According to r²SCAN+U, CsCeCr$_{2}$O$_{8}$ (C2/m) has a quadrupole coupling size (Cr) of 4.99 MHz and a highest NQR line (Cr) of 2.63 MHz.
According to r²SCAN+rVV10, Rb3Sc3CrSe8 (R-3m) has a magnetisation of 0.075 T and a spin polarisation at Fermi level of 36 %.